## B₈CrMo (space group C2/m)
AM05 results
electronic DOS in a window of about ±0.2 eV centered on the Fermi energy: 0.100 states/eV per atom

## 1T-nickel ditelluride
DFT (LDA) results
electronic DOS in a window of about ±0.2 eV centered on the Fermi energy: 0.566 states/eV per atom
Fermi velocity averaged over the Fermi surface: 5.738 10⁵ m/s

## NbW₇ (space group C2/m)
WC results
electronic DOS in a window of about ±0.2 eV centered on the Fermi energy: 0.415 states/eV per atom

## InLiOTe (space group Pmm2)
DFT (PBE) results
electronic DOS in a window of about ±0.2 eV centered on the Fermi energy: 0.226 states/eV per atom
Fermi velocity averaged over the Fermi surface: 4.647 10⁵ m/s

## ordered Ta₀.₄Nb₀.₆C (space group P-6m2)
DFT (PBEsol) results
electronic DOS in a window of about ±0.2 eV centered on the Fermi energy: 0.789 states/eV per atom

## bcc iron
LAK results
electronic DOS in a window of about ±0.2 eV centered on the Fermi energy: 0.737 states/eV per atom
Fermi velocity averaged over the Fermi surface: 4.912 10⁵ m/s
spin polarisation near the Fermi level: -69.02 %
shear modulus (VRH average): 66.96 GPa
Hill Young's modulus EH: 175.7 GPa
elastic constant C11: 200.2 GPa
experimental value: shear modulus = 81.6 GPa (293 K), Young's modulus = 200 GPa (α), C11 = 241 GPa (α, 298 K)

## HfTiN2 (space group C2/m)
r2SCAN+rVV10 results
electronic DOS in a window of about ±0.2 eV centered on the Fermi energy: 0.387 states/eV per atom

## Ga₂NPSr₄ (space group Amm2)
DFT (r2SCAN) results
electronic DOS in a window of about ±0.2 eV centered on the Fermi energy: 0.416 states/eV per atom

## PtSi₄Ti₃ (space group Pm)
RPBE results
electronic DOS in a window of about ±0.2 eV centered on the Fermi energy: 0.618 states/eV per atom

## osbornite (titanium mononitride), uniaxial [110] strain of -0.5%
DFT (PBE) results
electronic DOS in a window of about ±0.2 eV centered on the Fermi energy: 0.427 states/eV per atom
Fermi velocity averaged over the Fermi surface: 6.969 10⁵ m/s
E_strained − E_unstrained: 0.356 meV atom⁻¹
applied uniaxial stress (σ > 0 for tension): -2.212 GPa

## Pt2Pd2GeSi3 (space group Pm), at 5 GPa
optB88-vdW results
electronic DOS in a window of about ±0.2 eV centered on the Fermi energy: 0.249 states/eV per atom

## HfMoN₂ (space group P-6m2)
DFT (LDA) results
electronic DOS in a window of about ±0.2 eV centered on the Fermi energy: 0.608 states/eV per atom
Fermi velocity averaged over the Fermi surface: 2.952 10⁵ m/s

## CHf₃N₃Zr (space group R3m), uniaxial [0001] strain of +1%
DFT (r2SCAN) results
electronic DOS in a window of about ±0.2 eV centered on the Fermi energy: 0.279 states/eV per atom

## CuNiPdSn (space group F-43m)
DFT (PBE) results
electronic DOS in a window of about ±0.2 eV centered on the Fermi energy: 0.541 states/eV per atom
Fermi velocity averaged over the Fermi surface: 6.540 10⁵ m/s

## CHf₂N₂V (space group Immm)
DFT (PBE) results
remark: doubtful
electronic DOS in a window of about ±0.2 eV centered on the Fermi energy: 0.457 states/eV per atom

## MgPtAgGa (space group F-43m)
DFT (PBEsol) results
electronic DOS in a window of about ±0.2 eV centered on the Fermi energy: 0.312 states/eV per atom
Fermi velocity averaged over the Fermi surface: 10.38 10⁵ m/s

## MoRuN2 (space group P3m1), at 10 GPa
DFT (PBE) results
electronic DOS in a window of about ±0.2 eV centered on the Fermi energy: 0.637 states/eV per atom

## HfSe₄Sn, two-dimensional structure
DFT (PBEsol) results
electronic DOS in a window of about ±0.2 eV centered on the Fermi energy: 0.189 states/eV per atom

## B₂CrMo (space group I-4m2)
DFT (PBE) results
electronic DOS in a window of about ±0.2 eV centered on the Fermi energy: 0.549 states/eV per atom

## C₄Nb₃Zr (space group R-3m)
DFT (PBEsol) results
electronic DOS in a window of about ±0.2 eV centered on the Fermi energy: 0.335 states/eV per atom

## CoCu₃Pt₃ (space group Imm2), +2.25% equibiaxial strain in (001), other strain components zero
DFT (PBE) results
electronic DOS in a window of about ±0.2 eV centered on the Fermi energy: 1.173 states/eV per atom
spin polarisation near the Fermi level: -42.53 %
largest local magnetic moment (spin contribution): 1.849 μ_B

## Au₂BiCa₄Pb (space group R-3m)
DFT (PBE) results
remark: doubtful
electronic DOS in a window of about ±0.2 eV centered on the Fermi energy: 0.338 states/eV per atom

## Fe₅Ni₃ (space group Cmmm)
DFT (LDA) results
remark: doubtful
electronic DOS in a window of about ±0.2 eV centered on the Fermi energy: 1.363 states/eV per atom
spin polarisation near the Fermi level: 15.87 %
largest local magnetic moment (spin contribution): 1.808 μ_B

## ordered Zr₀.₅Ti₀.₅N (space group P-6m2), +1.5% biaxial strain parallel to (0001)
DFT (r2SCAN) results
electronic DOS in a window of about ±0.2 eV centered on the Fermi energy: 0.268 states/eV per atom
E_strained − E_unstrained: 8.868 meV atom⁻¹
average in-plane stress (σxx + σyy)/2 (tensile > 0): 9.031 GPa

## InH2F (space group P4/mmm), -0.75% uniaxial strain along [001]
DFT (PBEsol) results
electronic DOS in a window of about ±0.2 eV centered on the Fermi energy: 0.068 states/eV per atom
E_strained − E_unstrained: 0.656 meV atom⁻¹
applied uniaxial stress (σ > 0 for tension): -1.774 GPa

## CrHV (space group Cm), +4.5% biaxial strain parallel to (001)
WC results
electronic DOS in a window of about ±0.2 eV centered on the Fermi energy: 0.639 states/eV per atom
Fermi velocity averaged over the Fermi surface: 2.928 10⁵ m/s

## TiPtSi2 (space group Pmn21)
DFT (PBE) results
electronic DOS in a window of about ±0.2 eV centered on the Fermi energy: 0.433 states/eV per atom

## C₃Hf₃OZr (space group Pmmm)
rSCAN results
electronic DOS in a window of about ±0.2 eV centered on the Fermi energy: 0.184 states/eV per atom

## HfSi (hafnium monosilicide) (space group Cmmm)
DFT (PBE) results
electronic DOS in a window of about ±0.2 eV centered on the Fermi energy: 0.396 states/eV per atom
Fermi velocity averaged over the Fermi surface: 5.355 10⁵ m/s

## CGe₂Si (space group P3m1), under 12 GPa
GFN1-xTB (tight binding) results
electronic DOS in a window of about ±0.2 eV centered on the Fermi energy: 0.464 states/eV per atom

## S₂SeTeV₂ (space group P3m1), constrained to the Mo₂S₂SeTe lattice
DFT (PBE) results
electronic DOS in a window of about ±0.2 eV centered on the Fermi energy: 0.516 states/eV per atom
spin polarisation near the Fermi level: -63.06 %
largest local magnetic moment (spin contribution): 1.273 μ_B

## ordered Cd₀.₅Hg₀.₅Te (space group P-6m2), P-6m2 starting geometry
DFT (PBE) results
remark: doubtful
electronic DOS in a window of about ±0.2 eV centered on the Fermi energy: 0.223 states/eV per atom